reaction Ru(dmpd)2* → Ru(CH3C(CH2)CHC(CH2)CH2)(dmpd)* + H* on Ru(10-15) precovered with 5.9 O per nm², 1.69 nm² cell, dmpd: 2,4-dimethylpentadienyl by r²SCAN+rVV10//rev-vdW-DF2 (remark: the same calculation in rev-vdW-DF2 missed its lab check on clean surfaces' barriers; the layer rearranges into a higher form than its reference, and a lower one may exist; the search may have missed a lower arrangement of the layer; it binds differently on the clean surface) → energy of the transition state less that on the clean surface, both relative to the gas 1.83 eV
a free-standing (001) film of 6 cation layers cut from monoclinic (P21/c) Hf0.5Zr0.5O2, Hf and Zr in alternate planes, 2×1 cell, bare, doped with 1 Ce for Hf per 53 Å² cell, dopants in the middle layers by PBEsol on r²SCAN+rVV10 geometries (remark: not checked against measurements) → solution energy (taking up fluorite CeO2 and giving off monoclinic HfO2) 0.660 eV per Ce